We ran DFT-r2SCAN on MgZrF6 [Fm-3m] and found that its average volume per atom is 15.8 A^3/atom.

When the Cl–Si(O)–Si–Br dimer structure is calculated with r2SCAN ΔSCF with a full core hole, the ΔE_B(Si 2p) of the right atom is 0.68 eV.

When scheelite thulium vanadate is calculated with DFT-r2SCAN, the density is 6.94 g cm⁻³ and the energy above the convex hull of competing phases is 22 meV atom⁻¹.

We ran r2SCAN+rVV10 on the (110) surface of BaSrPdHg [F-43m] and found that its E_surf is 0.59 J/m^2.